First-principles data

r2SCAN meta-GGA run on Ta2NbC3 [P-62m], (10-11) surface, 5.0 Å film (remark: doubtful) finished: work function φ = 4.8 eV